crystal & case & theory & remark & result \\
\hline
bare Ru(0001) surface & reaction [C8H18O3P]* + HfCl4 → Cl* + [C8H18O3P]HfCl3* at a full inhibitor layer of octylphosphonic acid (bound by OctPO3H2 → PC8H18O3* + ½ H2; 5.7 per nm²), 1.57 nm² cell & optB88-vdW//r²SCAN+rVV10 & not checked against measurements; a lower path may exist; the top may be a constrained point on the way into the layer & transition-state energy (relative to the separated reactants) 3.43 eV \\
H/O/TiN(111) with a full O layer on the next-layer N sites and an H:O ratio of 1:3, H sitting on O & (1-ethyl-1,4-cyclohexadiene)(ethylbenzene)ruthenium adsorbed, 0.93 nm² cell & optB88-vdW//r²SCAN+rVV10 & not checked against measurements; crowded by its periodic images & molecular adsorption energy (negative if bound) -1.60 eV \\
amorphous HfO2 with 6.7 OH per nm² & reaction [C2H4S2]H* + Hf(NMe2)4 → [C2H4S2]Hf(NMe2)3* + HNMe2 (Hf(NMe2)4 = tetrakis(dimethylamido)hafnium) at a full inhibitor layer of 1,2-ethanedithiol (bound by ethanedithiol + OH* → C2H5S2* + H2O; 3.3 per nm²), 1.19 nm² cell & ωB97M-V//r²SCAN+rVV10 & not checked against measurements; one patch of a glass that a learned potential made & transition-state energy (relative to the separated reactants) -0.47 eV; activation barrier (from the adsorbed state) 0.54 eV; reaction energy (from the separated reactants to the adsorbed products) -1.80 eV; reaction energy (from the separated reactants to the separated products) -0.93 eV \\
a-SiO$_{2}$ with 4.1 F/nm² & reaction MoOCl4 → MoOCl3* + Cl*, 1.45 nm² cell, gas at 10 Pa & transition-state theory on rev-vdW-DF2//r²SCAN+rVV10 & this method missed its lab check on sticking probabilities; one patch of a glass that a learned potential made; the slab has a lower form; with estimated vibrations & log10 of the net rate per site in s⁻¹, ignoring competing reactions (150 °C) -26.8; log10 of the net rate per site in s⁻¹, ignoring competing reactions (250 °C) -21.9; log10 of the net rate per site in s⁻¹, ignoring competing reactions (350 °C) -18.5; log10 of the net rate per site in s⁻¹, ignoring competing reactions (450 °C) -16.1 \\
bare W(110) surface & reaction [C4H9O3P]H* + MoF6 → [C4H9O3P]MoF5* + HF at a full inhibitor layer of butylphosphonic acid (bound by BuPO3H2 → PC4H10O3* + ½ H2; 5.4 per nm²), less one molecule per cell,, 1.48 nm² cell, gas at 10 Pa & transition-state theory on rev-vdW-DF2//r²SCAN+rVV10 & not checked against measurements; a higher saddle may lie on the way; an unconfirmed saddle; the reference layer relaxed to a lower form; with estimated vibrations & Arrhenius activation energy of the reaction from the adsorbed state (400 °C) 0.95 eV; log10 of the rate constant of the reaction from the adsorbed state in s⁻¹ (400 °C) 6.1; log10 of the reaction probability per collision (400 °C) 0.0 \\
bare Cu(111) surface & reaction SiH3(NSi2H6) → SiH3* + NSi2H6* at a full inhibitor layer of aniline (bound by aniline → C6H6N* + ½ H2; 5.4 per nm²), less one molecule per cell,, 1.48 nm² cell, gas at 10 Pa & transition-state theory on optB88-vdW//r²SCAN+rVV10 & not checked against measurements; the inhibitors move aside, over an unknown barrier; with estimated vibrations & log10 of the rate constant of the reaction from the adsorbed state in s⁻¹ (250 °C) -4.7 \\